| compound | space group | theory | electron effective mass [electron masses] |
|---|---|---|---|
| ordered ZnSnAs1.5P0.5 | C2 | r²SCAN+rVV10 | 0.05 |
| Rb3P11 | Pbcn | r²SCAN+rVV10 | 1.20 |
| Cm4Zr3TiO14 | R-3m | DFT (r2SCAN) | 1.60 |
| SrErInBr6 | P-31c | r²SCAN+rVV10 | 1.20 |
| C19H14N2 | P-1 | r²SCAN+rVV10 | 3.20 |
| NaCu2SbCl6 | R-3 | r²SCAN+rVV10 | 0.88 |
| C6H6ClO2PSn | P-1 | r²SCAN+rVV10 | 2.70 |
| Rb2TiBr5Cl | I4mm | r²SCAN+rVV10 | 2.60 |
| Sr6Si2NF | Fm-3m | r²SCAN+rVV10 | 0.11 |
| NbFeRuGa | F-43m | DFT (r2SCAN) | 0.57 |
| LuAP | Imma | DFT (r2SCAN) | 0.71 |
| Fr3MoF8 | I-42m | r²SCAN+U | 3.90 |